DFT results

* elementary step WO(C₂H₅)Cl₃* + H* → WOCl₃* + C₂H₆* on W(110): r2SCAN+rVV10//rev-vdW-DF2 (remark: the same calculation in rev-vdW-DF2 missed its lab check; a lower path, on which other bonds change too, may exist; the barrier may be far too high, as the path may not begin at the reactant's lowest pose) activation barrier from the separately adsorbed reactants 1.43 eV
* reaction Ir(cod)(Cp)* + O* → Ir(cod)* + cyclo[CH(O)CHCHCHCH]* on Ir(211), cod: 1,5-cyclooctadiene: r2SCAN+rVV10//rev-vdW-DF2 (remark: the same calculation in rev-vdW-DF2 missed its lab check; an adsorbate's ring lies on the surface, and has nearly left its metal; the saddle is only one stage's, and another may be higher; the barrier may be far too high, as the path may not begin at the reactant's lowest pose; DFT didn't follow the whole path) activation barrier from the separately adsorbed reactants 2.86 eV
* elementary step CH₂C(O)CCHCHC* + O* → CHC(O)CCHCHC* + OH* on Pt(111): optB88-vdW//rev-vdW-DF2 (remark: the same calculation in rev-vdW-DF2 missed its lab check) activation barrier from the separately adsorbed reactants 1.20 eV
* reaction Ni(CH2CHCH2)(Cp)* + H* → Ni(Cp)* + CH3CHCH2* on Ni-terminated δ-Ni2Si(100) (axes b < a < c) precovered with 7.6 H per nm², A = 1.05 nm²: r2SCAN+rVV10//rev-vdW-DF2 (remark: the same calculation in rev-vdW-DF2 missed its lab check on clean surfaces' barriers; the layer rearranges into a higher form than its reference, and a lower one may exist; an adsorbate's ring lies on the surface, and has nearly left its metal; the barrier may be too low, as DFT didn't follow the whole path; DFT didn't follow the whole path) activation barrier from the separately adsorbed reactants 0.87 eV
* reaction NiCl₂* + Si* -> NiCl* + SiCl* on silicon-terminated NiSi₂(111) precovered with 15.6 Si/nm², A = 1.15 nm²: r2SCAN+rVV10//rev-vdW-DF2 (remark: the same calculation in rev-vdW-DF2 missed its lab check on clean surfaces' barriers; an adsorbed state may be short-lived; it may split as it lands; the surface itself rearranges; a lower path, on which other bonds change too, may exist; the path may rise further; only an estimate, as no saddle converged) activation barrier from the separately adsorbed reactants 0.44 eV
* surface reaction Hf(CH₃O)(ads) + H(ads) → Hf(ads) + CH₃OH(ads) on Hf/N-terminated HfN(100): optB88-vdW//rev-vdW-DF2 (remark: the same calculation in rev-vdW-DF2 missed its lab check; the saddle is only one stage's, and another may be higher; DFT didn't follow the whole path) activation barrier from the separately adsorbed reactants 2.71 eV
* Al(CH₃CH(CH₂)CH₃)2* + NiCl₂* → Al(CH₃CH(CH₂)CH₃)2Cl* + NiCl* on the Al-terminated NiAl(100) surface: optB88-vdW//rev-vdW-DF2 (remark: the same calculation in rev-vdW-DF2 missed its lab check) activation barrier from the separately adsorbed reactants 0.55 eV
* reaction Cu(P(CH3)3)(acac)* + H* → Cu(P(CH3)3)* + Hacac* on Al-terminated θ-CuAl2(001) precovered with 16.4 H per nm², 1.83 nm² cell, Hacac: acetylacetone (enol), acac: acetylacetonate: optB88-vdW//rev-vdW-DF2 (remark: the same calculation in rev-vdW-DF2 missed its lab check on clean surfaces' barriers; the surface itself rearranges; a bond is so stretched that an adsorbate may be little more than its pieces; the layer rearranges into a higher form than its reference, and a lower one may exist; an adsorbed state may be short-lived; it may split as it lands; the barrier may be far too high, as the path may not begin at the reactant's lowest pose; may include a further rebuilding of the surface; only an estimate, as no saddle converged) activation barrier from the separately adsorbed reactants 2.28 eV
* reaction Zr(MeCp)* + H* → Zr* + MeCpH* on Si-terminated ZrSi2(021) (axes c < a < b), MeCpH: 1-methylcyclopentadiene: rev-vdW-DF2 (remark: this method missed its lab check; the path's real top is probably higher; only an estimate, as no saddle converged) activation barrier from the separately adsorbed reactants 3.06 eV
* reaction WO2Cl2* + Si* → WO2Cl* + SiCl* on Si-terminated tetragonal WSi2(112) precovered with 12.9 O per nm², A = 1.24 nm²: optB88-vdW//rev-vdW-DF2 (remark: the same calculation in rev-vdW-DF2 missed its lab check on clean surfaces' barriers; the surface itself rearranges; an adsorbed state may be short-lived; it may split as it lands; the layer rearranges into a higher form than its reference, and a lower one may exist; the barrier may be far too high, as the path may not begin at the reactant's lowest pose; may include a further rebuilding of the surface; only an estimate, as no saddle converged) activation barrier from the separately adsorbed reactants 4.01 eV
* the reaction CH3C(O)2CHC(CH)O* + O* → CH3C(O)2CHC(C)O* + OH* on Rh(100): rev-vdW-DF2 (remark: this method missed its lab check) activation barrier from the separately adsorbed reactants 1.05 eV
* the reaction Al(N(CH3)2)2* + ZrF4* → Al(N(CH3)2)2F* + ZrF3* on Al-terminated D023-ZrAl3(110): optB88-vdW//rev-vdW-DF2 (remark: the same calculation in rev-vdW-DF2 missed its lab check) activation barrier from the separately adsorbed reactants 0.83 eV